SiOCH, modeled as methylated amorphous SiO₂ with 2.8 Si-CH₃ and 1.4 OH per nm², reaction O-[C3H9Si]* + TaCl5 → O-TaCl4* + [C3H9Si]Cl at a full inhibitor layer of (dimethylamino)trimethylsilane (bound by SiMe3(NMe2) + H* → SiC3H9* + C2H7N; 0.7 per nm²), slab cell with a surface area of 1.45 nm² | ωB97M-V//r2SCAN+rVV10 (remark: not checked against measurements; one patch of a glass that a learned potential made; the slab may have a lower form) | ΔE‡ relative to the separated reactants: 0.99 eV | energy barrier with respect to the adsorbed state: 1.58 eV | reaction energy from the separated reactants to the adsorbed products: -0.86 eV | energy of the separated products relative to the separated reactants: -0.23 eV